Calculated properties

compound, symmetry, system, method, result
Sn5SiO12, Cm, -, MACE-MPA-0 (machine-learned potential), maximum zone-centre vibrational frequency of the computational cell 960.5 cm^-1
Cs3AuIBr, Imm2, -, HSE06, maximum zone-centre vibrational frequency of the computational cell 74.20 cm^-1; mixing enthalpy with respect to Immm Cs3AuI2 and Immm Cs3AuBr2 3.358 meV atom⁻¹
Ca3At2I4, P-1, -, HSE06+D3, maximum zone-centre vibrational frequency of the computational cell 200.5 cm^-1; mixing enthalpy with respect to P-3m1 CaAt2 and P-3m1 CaI2 0.888 meV atom⁻¹
SiGe3S4Se4, Imm2, -, r2SCAN+D3(BJ), maximum zone-centre vibrational frequency of the computational cell 536.9 cm^-1; mixing enthalpy with respect to Cmmm SiSSe and Cmmm GeSSe 1.638 meV atom⁻¹
GaIn3BAs5, Cm, -, PBEsol, maximum zone-centre vibrational frequency of the computational cell 591.2 cm^-1; mixing enthalpy with respect to Cm GaB4As5 and Cm GaIn4As5 93.17 meV atom⁻¹
cubic BaZrO3, -, -, vdW-DF3-opt1, maximum zone-centre vibrational frequency of the computational cell 803.0 cm^-1
LaSc2RhZn2, I4mm, -, PET-MAD-S 1.6 (machine-learned potential), maximum zone-centre vibrational frequency of the computational cell 237.8 cm^-1
tetragonal WO3, P4/ncc, "biaxial ε_∥ = +1%, (001) plane", PBEsol, "maximum zone-centre vibrational frequency of the computational cell 1057 cm^-1; strain energy per atom 1.011 meV atom⁻¹; average in-plane normal stress (+ tensile, − compressive) 1.450 GPa"
MgPbSn4SeS5, Pm, -, MACE-MPA-0 (machine-learned potential), maximum zone-centre vibrational frequency of the computational cell 262.0 cm^-1
Ba2ScSbO6, Fm-3m, -, r2SCAN, maximum zone-centre vibrational frequency of the computational cell 748.2 cm^-1
AgZn2AlS3O, Cm, -, r2SCAN, maximum zone-centre vibrational frequency of the computational cell 688.7 cm^-1; mixing enthalpy with respect to I-42m AgZn2AlS4 and I-42m AgZn2AlO4 39.72 meV atom⁻¹
Li2H6S3O, Cm, -, SevenNet-0+D3(BJ) (machine-learned potential), maximum zone-centre vibrational frequency of the computational cell 3752 cm^-1
Sc2InAl2GaN6, Pm, -, HSE06, maximum zone-centre vibrational frequency of the computational cell 727.8 cm^-1; mixing enthalpy with respect to Pm Sc2InGa3N6 and Pm Sc2InAl3N6 10.27 meV atom⁻¹
KNaTeBrCl5, P1, -, r2SCAN, maximum zone-centre vibrational frequency of the computational cell 267.3 cm^-1; mixing enthalpy with respect to P312 KNaTeBr6 and P312 KNaTeCl6 0.075 meV atom⁻¹
B2AsP, Cm, -, r2SCAN+D3(BJ), maximum zone-centre vibrational frequency of the computational cell 783.0 cm^-1
CsRbHBr, R3m, -, r2SCAN, maximum zone-centre vibrational frequency of the computational cell 529.9 cm^-1